Calculated properties

| Formula | Symmetry | System | Method | 300 K lattice-scattering resistivity in the basal plane [μΩ cm] | Phonon-limited electrical resistivity ρc at room temperature [μΩ cm] | Electron-phonon coupling strength λ | 300 K electron mean free path [nm] |
|---|---|---|---|---|---|---|---|
| Al1 Sn1 Y6 | P4/mmm, tetragonal | cell parameters taken from Sc6AlSn | DFT (PBEsol) | 37.69 | 39.90 | 0.602 | 3.364 |
| BaPtGa | P63/mmc | - | r2SCAN meta-GGA | 34.98 | 74.10 | 0.645 | 3.741 |